SG4 run on CaMg5P4 (space group P-3m1, trigonal) finished: static relative permittivity = 17.3